DFT results

The reaction Si-H* + ZrCl4 → Si-Cl* + ZrHCl3 (ligand's swap with surface hydrogen) on H-terminated Si(100)-(2×1) with one H per dimer atom (1.18 nm² cell) was studied in r²SCAN+rVV10 (remark: its k-points omit Γ, so the gap may be too wide), where its calculated gap of the thin slab with its surface states (before the step) equals 1.69 eV, its calculated gap of the thin slab with its surface states (at the transition state) equals 1.67 eV and its calculated gap of the thin slab with its surface states (after the step, with any gaseous product gone) equals 1.67 eV.